Simulation summary

Ba3TiFe2O9 [P-3m1], point defect Ga_Fe (site 3 of 3), 1 out of 4 | PBEsol | lattice parameter a: 5.646 angstrom | c-axis length: 13.78 angstrom | average of the 6 shortest interatomic distances from the doping site: 2.019 angstrom | per-atom volume change ΔV/V0: 2.914 %